DFT results

At the r2SCAN+rVV10 level, a single Ag adatom on Pt(111) (remark: the program warned about an electronic state) shows a d_min(adatom–Pt) at the lowest-energy adsorption site of 2.70 Å, a Δz from the clean surface's topmost atom, at the most stable binding site of 2.13 Å, a Bader charge q in the most favorable site of 0.33 e, an adatom local spin magnetic moment, magnitude, by Hirshfeld analysis at the energetically most favorable site of 0.00 Bohr magnetons and an E(hcp) − E(fcc) of 0.047 eV. According to r2SCAN-D4/SMD//B3LYP-D4, the aqueous cleavage of the Si-O bond of SiH2(SiH3)-OH (a cluster model of silicon) by HF with H3O⁺ (3 further explicit waters, etchant at 1 mol/L, its parts already together, an alternative to the lowest path found, direct path with no adduct) (remark: this method missed its lab check) has a maximum Gibbs energy rise from the reactants or any minimum to a later transition state at 25 °C of 55.1 kJ/mol. According to r2SCAN+rVV10//rev-vdW-DF2, the reaction IrCl(CO)3* + H* → Ir(CO)3* + HCl* on Al/Ir-terminated IrAl(110) (remark: the same calculation in rev-vdW-DF2 missed its lab check; an earlier saddle may be higher) has an activation barrier from reactants adsorbed at infinite separation of 1.12 eV. According to HSE06 on r2SCAN geometries, a Ga atom (bonded to 6 O; to 5 O without the defect; 3.82 Å from the defect) at an O vacancy holding one H (charge -1; as H on metal; the missing O was bonded to 2 Ga and 1 Zn; nearest metals Ga at 1.4 Å, Zn at 1.5 Å, Ga at 2.1 Å, Zn at 3.1 Å and Ga at 3.3 Å) in a-Ga-Zn-O (cation ratio Ga:Zn = 2:1) (remark: such values missed their lab check; a learned potential made the glass; metals trap two of the electrons, and in HSE06 such forms are almost never as stable as charge +1) has a NQCC C_Q for Ga-71 of 13.1 MHz. According to CCSD(T)//ωB97X-D3(BJ), the gas-phase dissociative ionization e⁻ + MoO2(NH2)2 → MoO2(NH2) + NH2⁺ + 2 e⁻ (remark: not checked against measurements; some of this molecule's thresholds have a large triples correction) has a thermodynamic threshold energy at 0 K of 14.89 eV. At the ωB97M-V//ωB97X-D3(BJ) level, the gas-phase dissociation ZnMe(NEtMe)⁻ → ZnMe + NEtMe⁻ (remark: not checked against measurements; the ion is at best metastable) shows a dissociation energy D_0 of 2.04 eV. At the rev-vdW-DF2 level, Ti in place of one Ni atom 1.7 Å below the ferromagnetic Ni(100) surface (remark: this method missed its lab check on pure metals) shows a substitution energy of Ti for Ni relative to solid Ti and ferromagnetic bulk Ni of -1.73 eV and an E_seg (vs. equivalent site 5.2 Å deep, negative when this site is preferred) of -0.15 eV. At the DFT-r2SCAN level, a Ga atom (bonded to 4 O; to 5 O without the defect; 3.81 Å from the defect) at interstitial H (charge +1; as a hydroxyl; nearest metals Ga at 2.3 Å, Zn at 2.6 Å, In at 2.8 Å, In at 2.9 Å and In at 3.0 Å) in InGaZnO4 (amorphous) (remark: not checked against measurements; a learned potential made the glass; includes a lasting rearrangement of the glass; without the cell's charged background, about 0.2 eV higher per unit of positive charge; with the core hole its sign may differ) shows an initial-state contribution to the Ga 1s binding energy shift from the average over Ga atoms in the defect-free film of 0.08 eV and a change in the atom's initial-state Ga 1s binding energy on introducing the defect of 0.18 eV.